PtCuSn2 in P-3m1 by MACE-MPA-0 (machine-learned potential) (remark: without LO-TO splitting) -> highest-frequency Γ mode without LO–TO splitting 198 cm^-1
MoWTe2S2, 2D sheet by HSEsol -> E_vac − E_CBM 3.63 eV